First-principles data

r2SCAN predicts that the calcium cadmium hafnium oxide CaCdHf2O6 [#146] (temperature: 300) has a largest eigenvalue of κ_lat (r2SCAN, phonon BTE, T = 300 K) of 7.75 W/(m K), an average lattice thermal conductivity κ_L at 300 K without isotope scattering (Boltzmann transport equation, r2SCAN) of 7.08 W/(m K), a four-phonon scattering fraction for heat-carrying modes at 300 K from the Boltzmann transport equation with r2SCAN of 6.4 %, a phonon mean free path at which the normalized cumulative κ_L reaches 0.5 (BTE with r2SCAN, T = 300 K) of 84.9 nm, an aa component of the lattice thermal conductivity tensor at 300 K (BTE with r2SCAN force constants) of 7.75 W/(m K) and a lattice thermal conductivity along the b axis at 300 K (BTE, r2SCAN) of 7.75 W/(m K).

HSE06 predicts that CdHfF6 [Fm-3m] has a calculated band-gap energy of 8.0 eV.

HSE06 gives CuAsSe [Pnma] a formation enthalpy of -0.2 eV/atom.

at 0 K, the Pockels tensor predicts that In2TeSe4 [#12] has a largest component of the clamped Pockels tensor of 0.00 pm/V, a best-direction ratio of clamped n³r to the dielectric constant along the field of 0.00 pm/V and a maximum n³r (clamped) of 0.00 pm/V.

G₀W₀@r2SCAN (with r2SCAN's spin-orbit coupling added) gives Sr2OCl2 [#72] a calculated E_g^dir (G0W0+SOC) of 5.86 eV and a calculated energy of the minimum direct gap above E_g in G₀W₀ with SO coupling of 0.03 eV.

Boltzmann equation in r2SCAN gives Ga2SiO5 [#2] (temperature: 600) an average lattice thermal conductivity at 600 K (r2SCAN) of 4.2 W/(m K), a lowest directional κ_L at 600 K (r2SCAN, phonon BTE) of 3.65 W/(m K), a κ_L anisotropy (max/min) at 600 K from the r²SCAN phonon BTE of 1.33, a mean fractional phonon linewidth at T = 600 K from r²SCAN Boltzmann transport calculations of 3.71 % and a ratio of coherence conductivity κ_c to total lattice thermal conductivity κ_L at 600 K (BTE with the r2SCAN functional) of 22.10 %.

r2SCAN+rVV10 gives Hg3In6P7Se2 [#44] a cell volume per atom of 26 A^3/atom.

r2SCAN+rVV10 predicts that SiC9 [#58] has a net spin moment of 0.0 μ_B/atom.

r2SCAN predicts that the cobalt titanium iodide CoTi4I3 [#38] has a lowest intraband plasma frequency over all polarization directions of 0.03 eV, a largest principal plasma frequency of 1.49 eV, a Drude plasma frequency for E ∥ a of 1.49 eV, a plasma frequency ω_p along b of 1.27 eV, an ω_p (E ∥ c) of 0.03 eV and a Fermi velocity (RMS average) of 1.92 10⁵ m/s.

PBEsol predicts that the calcium magnesium nickel hydride CaMgNi2H6 [#225] has a ρ_ph(300 K) along the most conductive axis of 5.97 uOhm cm, a ρ_max/ρ_min over crystal directions of 1.00, an electron-phonon resistivity at 77 K in the Ziman approximation of 0.29 uOhm cm, a phonon-limited TCR at 300 K of 0.636 % per K, an electron momentum relaxation time at 300 K (Drude model) of 27.1 fs and a PBEsol plasma energy of 5.50 eV.

r2SCAN predicts that the potassium mercury aluminum telluride KHg2AlTe4 [#23] has a largest eigenvalue of κ_lat (r2SCAN, phonon BTE, T = 300 K) of 0.64 W/(m K).

r2SCAN gives intermetallic Mn5Ni2Bi4 [#216] a shear modulus G of 37 GPa and an E-modulus of 92 GPa.

a thermal average over PBEsol's bands (fitted to HSE06's) predicts that TmAgPo2 [#164] (carriers: holes) has a conductivity effective mass of holes from the HSE06 band structure of 0.269 m0.

r2SCAN predicts that the (100) facet of intermetallic Li3Pt2In3 [#115] has a surface energy of 0.9 J m⁻².

r2SCAN gives the strontium lutetium nickel hydride SrLuNiH5 [#11] a calculated minimum direct band gap of 1.08 eV.

r2SCAN predicts that the (10-10) facet of 1T-lithium titanium disulfide has a surface energy of 0.7 J m⁻².

phonons alone in r2SCAN, at 300 K gives intermetallic NaAg2 [#227] (spin-orbit: if heavy) a r2SCAN electron-phonon resistivity at 300 K, SOC-corrected where applicable of 6.07 uOhm cm and a r2SCAN electron mean free path at 300 K, including any spin-orbit correction of 23.5 nm.

r2SCAN gives the molybdenum ruthenium boride MoRu3B8 [#25] a ρ of 7.49 g cm⁻³, an energy relative to competing phases of 3 meV atom⁻¹, an energy of cohesion of 6.51 eV/atom and an electronic density of states at the Fermi level N(E_F) of 0.24 per eV per atom.

r2SCAN+U gives the iron aluminum oxide FeAlO3 [#161] a formation enthalpy of -2.5 eV/atom.

r2SCAN gives SiC2 [R-3m] a cell volume per atom of 18 A^3/atom.

r2SCAN predicts that V2Fe3Ge3 [P-31m] has a ρ of 7.18 g cm⁻³, an energy of cohesion of 4.46 eV/atom and an electronic density of states at the Fermi level N(E_F) of 0.356 per eV per atom.

r2SCAN gives AlB2 (aluminum diboride) [#191] a r²SCAN fraction of the positive part of CTE(300 K) compensated by modes with γ_i < 0 of 0.00 % and a fully quasi-harmonic mean linear thermal expansivity at T = 300 K computed with r2SCAN of 10.8 ppm/°C.

r2SCAN predicts that the (10-11) facet of intermetallic Cs6MgTl6Sn6 [#148] has an E_vac − E_VBM of 2.1 eV.

G₀W₀@r2SCAN, with spin-orbit coupling where it matters, averaged at 300 K, over all directions predicts that the zirconium tin selenide ZrSnSe3 [#148] (start: r²SCAN, carriers: electrons) has a mean effective mass of conduction electrons from one-shot GW of 0.64 m0.